Simulation summary

Q: What does DD-PBE0 on HSE06 geometries give for Mg on Ga's site next to Zn on Ga's site in β-Ga2O3 in C2/m (charge 0, spin 1, on the Ga site with 4 O at a mean 1.84 Å and the Ga site with 6 O at a mean 2.00 Å, about C1 symmetry, nucleus: Zn with 4 O at 1.86 to 2.01 Å, part of the defect, 1.98 Å from the atom with the most spin) (remark: the ground state is unsure)?
A: The ⁶⁷Zn quadrupolar coupling constant CQ is -30.6 MHz and the N↑ − N↓ in the atom's Voronoi cell is 0.006 electrons.